DFT results

FeCo4, (0001)-oriented film, approximately 8 Å thick, {111} in cubic notation, with manganese replacing the outermost cobalt | rev-vdW-DF2+SOC | WF: 3.98 eV
Ir4Pt2Al3Co3 in I4/mmm | rVV10 (remark: doubtful: it includes the strain energy of another functional's geometry) | heat of formation: -0.38 eV per atom
BaRhBiO6(11-20) slab in P312, 10.8-Å-thick slab | PBEsol | E_vac − E_CBM: 5.86 eV
Ga2AlAs3(0 1 0) slab in Cc, 3.5-Å-thick slab | HSE06 | IP: 5.87 eV
Fe6PdNi5 in Cmmm | PBEsol | frequency of the lowest Γ-point optical mode (negative values denote imaginary frequencies): 136.2 cm^-1
Sr2Pd(1 0 1) slab in I4/mcm, 12.7-Å-thick slab | r2SCAN | calculated bandgap: 0.00 eV
InAl4AsSb3P in Cm | HSE06 | calculated bandgap: 1.51 eV
BaAg2HfSe4 in I222 | PBEsol | frequency of the lowest Γ-point optical mode (negative values denote imaginary frequencies): 22.50 cm^-1